First-principles data

With Boltzmann equation in PET-MAD, on a structure that the potential relaxed and DFT didn't, we obtain for rhombohedral SnNa₃B₁₂Cl₁₅ [R3] (temperature: 300) a phonon ⟨Γ/ω⟩ at 300 K (MLIP, BTE) of 15.10 %.

Calculations on orthorhombic silver barium bismuth telluride AgBaBiTe₃ [Pnma] (temperature: 300) with Boltzmann equation in PET-MAD, on a structure that the potential relaxed and DFT didn't yield a phonon ⟨Γ/ω⟩ at 300 K (MLIP, BTE) of 10.82 %.

Calculations on cubic Tl₃AsSe₃ [P2₁3] (temperature: 300) with Boltzmann equation in PET-MAD, on a structure that the potential relaxed and DFT didn't yield a phonon ⟨Γ/ω⟩ at 300 K (MLIP, BTE) of 8.58 %.

Calculations on cubic NiO (temperature: 300) with Boltzmann equation in PET-OMat, on a structure that the potential relaxed and DFT didn't yield a phonon ⟨Γ/ω⟩ at 300 K (MLIP, BTE) of 2.21 %, a relative coherence contribution to the lattice thermal conductivity at 300 K (BTE, machine-learned potential) of 0.58 %, a relative contribution of four-phonon processes to the scattering of heat-carrying modes at 300 K, from the Boltzmann transport equation with a machine-learned potential of 13.8 % and a Λ50 at 300 K (phonon BTE, MLIP) of 168.7 nm.

With Boltzmann equation in PET-MAD, on a structure that the potential relaxed and DFT didn't, we obtain for trigonal platinum hafnium sulfide Pt₂HfS₆ [P3̄1m] (temperature: 300) a phonon ⟨Γ/ω⟩ at 300 K (MLIP, BTE) of 10.90 %.

With Boltzmann equation in PET-MAD, on a structure that the potential relaxed and DFT didn't, we obtain for TlCuO [I-4m2] (temperature: 300) a phonon ⟨Γ/ω⟩ at 300 K (MLIP, BTE) of 12.57 %.

Calculations on orthorhombic potassium copper cadmium telluride KCuCdTe₂ [Pnma] (temperature: 300) with Boltzmann equation in PET-MAD, on a structure that the potential relaxed and DFT didn't yield a phonon ⟨Γ/ω⟩ at 300 K (MLIP, BTE) of 18.54 %.

With Boltzmann equation in PET-MAD, on a structure that the potential relaxed and DFT didn't, we obtain for rhombohedral VOF₃ [R3̄] (temperature: 300) a phonon ⟨Γ/ω⟩ at 300 K (MLIP, BTE) of 11.90 %.

With Boltzmann equation in PET-MAD, on a structure that the potential relaxed and DFT didn't, we obtain for PbBi6O12 [P1] (temperature: 300) a phonon ⟨Γ/ω⟩ at 300 K (MLIP, BTE) of 10.68 %.

Calculations on cubic lithium gold phosphide Li₂AuP [F4̄3m] (temperature: 300) with Boltzmann equation in PET-MAD, on a structure that the potential relaxed and DFT didn't yield a phonon ⟨Γ/ω⟩ at 300 K (MLIP, BTE) of 24.16 %.

With Boltzmann equation in PET-MAD, on a structure that the potential relaxed and DFT didn't, we obtain for hexagonal Cs₂KBi intermetallic [P6₃/mmc] (temperature: 300) a phonon ⟨Γ/ω⟩ at 300 K (MLIP, BTE) of 9.13 %.

With Boltzmann equation in PET-MAD, on a structure that the potential relaxed and DFT didn't, we obtain for orthorhombic calcium cadmium antimonide Ca₂CdSb₂ [Cmc2₁] (temperature: 300) a phonon ⟨Γ/ω⟩ at 300 K (MLIP, BTE) of 10.23 %.